rhombohedral GaB4N4P (R3m) | DFT (LDA) | formation energy -0.93 eV per atom
VHfSSe3 (P3m1) | PBE+D3(BJ) | density 6.551 g/cm³ | mean distance to the nearest neighbour 2.540 Å | lattice constant a 3.530 Å | lattice constant c 11.71 Å | mean distance from the Hf site to its 6 nearest neighbours 2.581 Å
orthorhombic Dy2Co2Pt6As (Amm2) | DFT-PBE | volume 17.7 Å³ per atom
WMoS4, 2D slab, +2% in-plane uniaxial strain perpendicular to the shortest lattice vector | vdW-DF | electron affinity 4.48 eV
tetragonal SnGeO2 (P4/nmm) | DFT (LDA) | hole mass (harmonic mean over directions) 2.757 m_e
cubic LiPbBr3 (Pm-3m) | DFT-r2SCAN | volume 40.9 Å³ per atom
SrSc2PbO6 (P4/mmm), at 3 GPa | SCAN | density of states within about 0.2 eV of the Fermi level 0.950 states/eV per atom
hexagonal Li2NF (P-6m2), P = 10 GPa | DFT-PBEsol | density of states within about 0.2 eV of the Fermi level 0.096 states/eV per atom
Na3LiNb4O12 (C2) | r2SCAN+D3(BJ)-ATM (remark: doubtful) | hole mass (harmonic mean over directions) 3.559 m_e
hexagonal ThIrAl (P-62m) | DFT-PBEsol | density of states within about 0.2 eV of the Fermi level 0.586 states/eV per atom
orthorhombic FeAsI (Pmn21) | DFT-PBEsol | calculated band gap 0.28 eV
trigonal GaAlBN3 (P3m1) | DFT-HSE06 | calculated band gap 4.13 eV
rhombohedral Mg2SnSiO6 (R3), +3% (0001) biaxial strain | DFT-PBE | strain normal to the (0001) plane -1.491 %
c-zirconium(IV) oxide | GW (G₀W₀@LDA) | calculated band gap 5.02 eV; vs observed: band gap = 5.8 eV (cubic fluorite, indirect)
In5GaTe4Se2, 2D slab, strained +3% along both in-plane axes | DFT-PBE | calculated band gap 1.12 eV
CsLuC2O6 (C2/c), at 10 GPa | DFT-PBEsol | lowest optical phonon at the zone centre (negative if imaginary) 55.67 cm⁻¹ | mean electronic relative permittivity 3.269 | long-wavelength refractive index (mean over directions) 1.808